Formula  Symmetry  Theory  Result
Sn2GeSi9  Cm  GGA-PBEsol  density 3.482 g/cm³; mean distance to the nearest neighbour 2.392 Å; lattice constant a 6.897 Å; lattice constant b 11.95 Å; lattice constant c 6.906 Å; β of the conventional cell 109.4 °
Na₃LiAgCl₃Br₂  Imm2, No. 44  GGA-PBEsol  density 3.409 g/cm³; mean distance to the nearest neighbour 2.748 Å; lattice constant a 3.967 Å; lattice constant b 5.608 Å; lattice constant c 19.70 Å; mean distance from Na to its 6 nearest neighbours 2.828 Å
LuYB₈  Pmc2₁, No. 26  GGA-PBEsol  density 5.950 g/cm³; mean distance to the nearest neighbour 1.875 Å; lattice constant a 3.964 Å; lattice constant b 7.024 Å; lattice constant c 7.024 Å; mean distance from Y to its 18 nearest neighbours 2.788 Å
Na3LiV4O12  C2  GGA-PBEsol  density 2.937 g/cm³; mean distance to the nearest neighbour 1.802 Å; lattice constant a 10.47 Å; lattice constant b 9.283 Å; lattice constant c 5.850 Å; β of the conventional cell 110.3 °